Calculated properties

r2SCAN + a Boltzmann size-effect model gives MnP-type PdSi in Pnma ((101) single crystal, transport along [010], fully diffuse surface scattering (p = 0)) (remark: not checked against measurements; its bulk resistivity comes from a calculation that missed its lab check) a resistivity at 295 K for a film thickness of 5 nm of 31.6 μΩ cm, a resistivity at 295 K for a film thickness of 10 nm of 24.5 μΩ cm and a resistivity at 295 K for a film thickness of 20 nm of 20.6 μΩ cm. TASK gives an O vacancy with added H near the interface of amorphous SiO2 on amorphous InGaZnO4 (2.2 Å into the amorphous InGaZnO4 from interface 1) (remark: one site in one model; shallow levels aren't counted; the passivant doesn't stay bonded at the defect; includes a wider rearrangement of the stack; its depth differs with its charge) a stable defect charge at E_F − E_V = 0, with E_V that of a-InGaZnO4 of 3 e and a stable charge state at the CBM of amorphous InGaZnO4 of 1 e.